First-principles data

* adsorbed CH3 on Ru(0001) bearing 1.3 preadsorbed 1,5-cyclooctadiene (cod) molecules per nm², 1.59 nm² cell, cod: 1,5-cyclooctadiene: optB88-vdW//rev-vdW-DF2 (remark: the same calculation in rev-vdW-DF2 missed its lab check on clean surfaces) ΔE_ads (negative for stable adsorption) -2.02 eV
* SiI2 adsorbed on the Si-terminated NbSi2(10-12) surface precovered with 15.6 Si atoms/nm², 1.53 nm² cell: r2SCAN+rVV10//rev-vdW-DF2 (remark: the same calculation in rev-vdW-DF2 missed its lab check on clean surfaces; the surface itself rearranges; the layer rearranges into a lower form than its reference; an adsorbed state may be short-lived; the layer has a lower arrangement that the search missed; the layer is metastable) ΔE_ads (negative for stable adsorption) -2.89 eV
* Rh(acac)(CO)2 adsorbed on the (211) surface of Rh precovered by B at 11.2 per nm², 1.78 nm² cell, acac: acetylacetonate: RPBE//rev-vdW-DF2 (remark: the same calculation in rev-vdW-DF2 missed its lab check on clean surfaces; the surface itself rearranges) ΔE_ads (negative for stable adsorption) -1.18 eV
* GeCl4 adsorbed on Si(111), with one H on each top Si atom, coverage 0.87 per nm², intact: r2SCAN+rVV10 (remark: not checked against measurements) binding energy to the surface (negative if bound) -0.28 eV
* CH3 on the (111) surface of iridium precovered with 7.8 CO species per nm², 1.03 nm² cell: RPBE//rev-vdW-DF2 (remark: the same calculation in rev-vdW-DF2 missed its lab check on clean surfaces; the layer rearranges into a higher form than its reference, and a lower one may exist) ΔE_ads (negative for stable adsorption) -0.91 eV, change in adsorption energy relative to the clean surface (positive = weaker binding) 0.78 eV
* SiCl4 adsorbed on Si-terminated tetragonal MoSi2(112) precovered with 8.1 Cl per nm², 1.24 nm² cell: RPBE//rev-vdW-DF2 (remark: the same calculation in rev-vdW-DF2 missed its lab check on clean surfaces; the surface itself rearranges; the layer has a lower arrangement that the search missed; may include a further rebuilding of the surface) ΔE_ads (negative for stable adsorption) 0.17 eV, change in adsorption energy relative to the clean surface (positive = weaker binding) -0.05 eV
* MoCl5 adsorbed on GaN(0001), with OH on three in four of the top Ga atoms and H2O on the rest, coverage 0.95 per nm², intact: rev-vdW-DF2//r2SCAN+rVV10 (remark: not checked against measurements; the slab has an unscreened polarization field; the surface is metastable, as it has a lower form; at best metastable, as a reacted form is lower in r2SCAN+rVV10; a bond of the surface opens) binding energy to the surface (negative if bound) -1.55 eV
* Cl* on Si-terminated Mo3Si(110) with Br preadsorbed at a coverage of 7.4 nm⁻², 1.35 nm² cell: rev-vdW-DF2 (remark: this method missed its lab check on clean surfaces) ΔE_ads (negative for stable adsorption) -2.45 eV, change in adsorption energy relative to the clean surface (positive = weaker binding) 0.89 eV
* SiH2Cl2 adsorbate on the Si termination of NiSi2(111) with an existing CH2CHCH2 adlayer (5.2 CH2CHCH2 nm⁻²), 1.15 nm² cell: r2SCAN+rVV10//rev-vdW-DF2 (remark: the same calculation in rev-vdW-DF2 missed its lab check on clean surfaces; the surface itself rearranges; the layer has a lower arrangement that the search missed; the search may have missed a lower arrangement of the layer) ΔE_ads (negative for stable adsorption) -0.39 eV, change in adsorption energy relative to the clean surface (positive = weaker binding) -0.03 eV